Calculated properties

Crystal & Space group & Case & Functional & Remark & Result \\
\hline
MgO & No. 225 & under (111)[1-10] shear, all other stress components relaxed & r²SCAN & past the first instability in r2SCAN & d$_{min}$(Mg–O) at peak stress (neighbor pairs of the unstrained lattice) 1.96 Å; largest separation of initially neighbouring magnesium and oxygen atoms at the highest stress reached 2.46 Å \\
gaseous Mg(OAc)2⁻ & - & doublet, anion of: bis(acetato)magnesium & ωB97X-D3(BJ) & the ion is at best metastable & length of the shortest bond between central Mg and ligand O 2.099 Å; longest Mg–O distance from the central atom to a ligand 2.152 Å; smallest oxygen–magnesium–oxygen angle 62 deg; maximum bond angle θ(O-Mg-O) 147 deg \\